Ta₃CN₂ (Amm2)
functional: rVV10
remark: doubtful: it includes the strain energy of another functional's geometry
formation energy per atom: -0.90 eV/atom

Zn₃S₂Se (Cm)
functional: MACE-MPA-0 (machine-learned potential)
formation energy per atom: -0.77 eV/atom

RuCoIr2Si8 (P4mm)
functional: MACE-MPA-0 (machine-learned potential)
formation energy per atom: -0.44 eV/atom

YSc₃InN₅ (R3m)
functional: AM05
remark: doubtful: it includes the strain energy of another functional's geometry
formation energy per atom: -1.66 eV/atom

Ti3VCN3 (Amm2)
functional: GGA-PBE
formation energy per atom: -1.39 eV/atom

Mn₄FeGaO₇ (P6₃/mmc)
functional: PBE+U
formation energy per atom: -1.89 eV/atom

Ti₂GaSi (P6₃/mmc)
functional: GGA-PBEsol
formation energy per atom: -0.34 eV/atom

MoReS4 (P-3m1)
functional: DFT-LDA
remark: doubtful: it includes the strain energy of another functional's geometry
formation energy per atom: -0.76 eV/atom

Y₂Pt₂SiTe (R3m)
functional: DFT-LDA
remark: doubtful: it includes the strain energy of another functional's geometry
formation energy per atom: -1.10 eV/atom

Ge₃Si (R3m)
functional: SevenNet-0 (machine-learned potential)
formation energy per atom: -0.01 eV/atom

Zn₄CI₄ (I4/mmm)
functional: PET-MAD-S 1.6 (machine-learned potential)
formation energy per atom: 0.34 eV/atom

PtAg (P6₃/mmc)
functional: GGA-PBEsol
formation energy per atom: -0.04 eV/atom

AlBP2 (P3m1)
functional: r²SCAN
remark: doubtful: it includes the strain energy of another functional's geometry
formation energy per atom: 0.01 eV/atom

Ti₃Ni₃GeSi₂ (P6̄2m)
functional: GGA-PBEsol
formation energy per atom: -0.81 eV/atom

beta-germanium telluride
functional: GGA-PBEsol
formation energy per atom: -0.09 eV/atom
lab value: GeTe (R3m): formation enthalpy = -32.64 kJ/mol, or -0.16912 eV/atom (298 K)

lutetium tantalate (P4̄m2)
functional: r²SCAN
formation energy per atom: -3.33 eV/atom